Simulation summary

[GGA-PBEsol] Fe6AlSi (space group R-3m): formation enthalpy = -0.3 eV atom⁻¹
[PET-OMat-S (machine-learned potential)] TaMo3 (space group Fm-3m): formation enthalpy = -0.1 eV atom⁻¹
[r2SCAN meta-GGA] Pd2CuSn (space group P4/mmm), pressure: 6 GPa (remark: without LO-TO splitting): top zone-centre optical mode = 219 cm-1
[DFT-LDA] NbCo2Ge (space group Fm-3m): total magnetic moment per atom = 0.4 μ_B/atom
[r2SCAN+D3(BJ)] C2H3AgClN (space group P21/m): calculated minimum direct band gap = 3.444 eV
[r2SCAN meta-GGA] FeCo4Mn (space group P6/mmm): atomic volume = 12 A^3/atom
[GGA-PBEsol] Ge2N2O (space group Imm2), under biaxial strain of +1% in the (100) plane: electron effective mass m* = 0.33 m0
[GGA-PBEsol] Sr2CdPBi (space group P4/mmm): density of states within about 0.2 eV of the Fermi energy = 0.247 states/eV per atom
[GGA-PBEsol] NaLi2MoO4 (space group P-421m): total magnetic moment per atom = 0.1 μ_B/atom
[r2SCAN-L] K4HClBr2 (space group P2/m): formation enthalpy = -1.6 eV atom⁻¹
[MACE-MPA-0 (machine-learned potential)] Ba4PbO5 (space group I4/m): softest optical mode frequency at q = 0 (negative if unstable) = -223.1 cm-1
[PET-OMat-S (machine-learned potential)] Mo2Cu3 (space group P4/nmm): C44 = 15.45 GPa, Poisson's ratio (Voigt–Reuss–Hill average) = 0.439, longitudinal wave velocity of the polycrystalline aggregate = 4.668 km s⁻¹, speed of sound (shear waves, polycrystal) = 1.541 km s⁻¹, elastic Debye temperature θ_D = 219.7 K